Simulation summary

MnBa2As2 (Ibam) / r²SCAN+rVV10 / splitting between the top valence band and the next same-spin band: 0.02 eV